First-principles data

## trigonal rubidium lanthanum tin bromide (RbLaSnBr6) [No. 149], +2% biaxial strain parallel to (11-20), zero out-of-plane strain
DFT (PBEsol) results
remark: without LO-TO splitting
highest zone-center phonon frequency: 162 cm-1

## tetragonal iridium silicide (IrSi2) [No. 140]
DFT (r2SCAN) results
remark: without LO-TO splitting
highest zone-center phonon frequency: 469 cm-1

## NbPtAl2 [P4/mmm], +0.75% uniaxial strain along [001]
SevenNet-l3i5 (machine-learned potential) results
remark: without LO-TO splitting
highest zone-center phonon frequency: 363 cm-1

## trigonal Hg6S3Se2Te [No. 156]
DFT (PBEsol) results
remark: without LO-TO splitting
highest zone-center phonon frequency: 265 cm-1

## tetragonal NaRbK2OI2 [No. 107]
PET-MAD-S 1.6 (machine-learned potential) results
remark: without LO-TO splitting
highest zone-center phonon frequency: 361 cm-1

## rhombohedral CdIn2SiO6 [No. 146], biaxial ε_∥ = +1.5%, (0001) plane
DFT (PBEsol) results
remark: without LO-TO splitting
highest zone-center phonon frequency: 660 cm-1

## monoclinic TeBr3 [No. 8]
optB88-vdW results
remark: without LO-TO splitting
highest zone-center phonon frequency: 212 cm-1

## trigonal TaWS2Se2 [No. 156], biaxial ε_∥ = +1%, (0001) plane
rVV10 results
remark: without LO-TO splitting
highest zone-center phonon frequency: 379 cm-1

## tetragonal MoPdZn2 intermetallic [No. 123]
hybrid DFT (HSE06) results
remark: without LO-TO splitting
highest zone-center phonon frequency: 229 cm-1

## Bi2Te3-type In2Te3 [No. 166], uniaxial ε_[0001] = +2.4%, ε_⊥ = 0
r²SCAN+D3(BJ) results
remark: without LO-TO splitting
highest zone-center phonon frequency: 157 cm-1

## orthorhombic vanadium iron boride (VFeB2) [No. 38], at p = 10 GPa
PET-OMat-S (machine-learned potential) results
remark: without LO-TO splitting
highest zone-center phonon frequency: 841 cm-1

## monoclinic In3Ga2P4Sb [No. 8], +2.25% shear deformation between [100] and [010]
MACE-MPA-0 (machine-learned potential) results
remark: without LO-TO splitting
highest zone-center phonon frequency: 335 cm-1

## rhombohedral cadmium mercury telluride (Cd3HgTe4) [No. 160], +0.75% [1-100] uniaxial strain
PET-OMat-S (machine-learned potential) results
remark: without LO-TO splitting
highest zone-center phonon frequency: 145 cm-1

## rocksaline MgMoN2, +6.75% shear deformation between [0001] and [11-20]
r²SCAN+D3(BJ) results
remark: without LO-TO splitting
highest zone-center phonon frequency: 825 cm-1

## tetragonal indium aluminum phosphide (InAl2P3) [No. 119]
DFT (r2SCAN) results
remark: without LO-TO splitting
highest zone-center phonon frequency: 440 cm-1

## triclinic SbSe2S3F [No. 1], in the AsSe2S3F lattice
rVV10 results
remark: without LO-TO splitting
highest zone-center phonon frequency: 403 cm-1